Computed values

With r²SCAN ΔSCF, we obtain for an O atom (neighbours Ga at 1.82 Å (which has 4 O), Zn at 1.86 Å (3 O), Zn at 1.88 Å (3 O); 3.32 Å from the defect) at an O vacancy (charge 0; the missing O was bonded to 1 In, 1 Ga and 1 Zn; nearest metals In at 1.7 Å, Ga at 1.7 Å, Zn at 2.4 Å, Ga at 3.0 Å and Zn at 3.7 Å) in amorphous InGaZnO4 with a low mass density of 4.75 g cm⁻³ (remark: not checked against measurements; a learned potential made the glass) a ΔEB(O 1s) with respect to the pristine-film O average of 0.29 eV.